Ag6Te2Se [C2/m, No. 12], hole carriers by r2SCAN + spin-orbit coupling (remark: The undoped crystal's own electrons and holes change the coefficient by 10 μV/K or more up to 10¹⁹ per cm³ at 300 K, up to 10²⁰ at 600 K and up to 10²⁰ at 900 K, and the second set's often at heavier doping and lower temperature too. Those values, of which some even have their sign reversed, hang on the gap, and on giving electrons and holes the same relaxation time. r2SCAN usually makes a gap too narrow. HSE06 gives these bands a gap of 0.07 eV) => Seebeck coefficient at 900 K (doping 1e+18 per cm³) -46 μV/K, Seebeck coefficient at 900 K (doping 1e+19 per cm³) -15 μV/K, Seebeck coefficient at 900 K (doping 1e+20 per cm³) 163 μV/K, Seebeck coefficient at 900 K (doping 1e+21 per cm³) 103 μV/K